Within vdW-DF-cx, the Hf2ZrVN4(11-20) surface (R3m, no. 160) (6.3 Å film) is found to have a work function of 2.96 eV.
the ilmenite-type ZnGeO3(10-11) surface (8.2 Å film) was studied in DFT (r2SCAN), where its electron affinity equals 5.04 eV.
Within HSE06+D3(BJ), neutral V_W (site 1 of 3) in TaW3S5Se3 (P3m1, no. 156) (36-atom cell) is found to have a density of states within about 0.4 eV of the Fermi level of 0.238 states/eV per atom.
A two-dimensional crystal of ordered Hf0.75Ti0.25S0.75Se1.25 (Pm, no. 6) (1 layer) was studied in rVV10, where its energy of formation equals -1.28 eV per atom.